Computed values

HfZrSi2O8 (I-4m2) by GGA-PBE => hole mass (harmonic mean over directions) 2.421 m_e
Al3In2BN6 (P1) by r²SCAN (remark: doubtful: it includes the strain energy of another functional's geometry) => energy of mixing from AlInN2 and AlBN2 in the Cm structure 43.21 meV/atom
Zn5S4Te (I-4m2) by Stillinger-Weber (force field) => shear modulus (Hill average) 26.64 GPa, Young's modulus (Hill average) 72.60 GPa, elastic constant C11 159.6 GPa, elastic constant C12 62.03 GPa, elastic constant C13 67.62 GPa, elastic constant C33 99.36 GPa
YScAlN3 (C2/c) by GGA-PBE => mean distance from Sc to its 6 nearest neighbours 2.275 Å, mean distance from Y to its 6 nearest neighbours 2.347 Å
MoSTe (P-3m1), neutral tellurium on the molybdenum site, biaxially strained by +3% in the (0001) plane (ordered-cell indices), supercell of 24 atoms by GGA-PBE (remark: doubtful) => net spin moment of the cell 0.016 μB
Y4Ti3SnO14 (R-3m) by GGA-PBE => energy of formation -3.2 eV per atom
AlVC2(11-20) slab (R3m), 6.5 Å thick film by GGA-PBEsol => ionization potential 4.5 eV
Cu2TeSe (P-6m2) by SevenNet-0 (machine-learned potential) => volume 19 Å³ per atom
SnGe3SSe3 (R3m), neutral selenium-site vacancy (site 2 of 3), relative to the pure elements, supercell of 32 atoms by SevenNet-l3i5 (machine-learned potential) => defect formation energy 1.6 eV
HfZrSiGeO8 (I-4m2) by SevenNet-0 (machine-learned potential) => volume 12 Å³ per atom
4H-Ge(0001) slab, 19.7-Å-thick slab passivated with hydrogen by HSE => calculated smallest direct gap 0.777 eV
LaCuSi (P63/mmc), tin on the silicon site, sublattice concentration 1/8 by PET-MAD-S 1.6 (machine-learned potential) => substitution energy 0.2 eV
Cd3HgZn2Se6 (P3m1), neutral cadmium-site vacancy (site 3 of 3), relative to the pure elements, supercell of 36 atoms by PET-OMat-S (machine-learned potential) => defect formation energy 2.9 eV
YAuO2 (P63/mmc), N substituting for O, under -1.5% of biaxial strain in the (0001) plane, 1 in 16 by SevenNet-l3i5 (machine-learned potential) => substitution energy 4.1 eV
ZrNbCN(11-20) slab (R3m), 6.4 Å thick film by GGA-PBEsol => surface energy 3.1 J/m²
Li2MgPb(0001) slab (P63/mmc), 17.3 Å thick film by HSEsol => calculated band gap 0.0 eV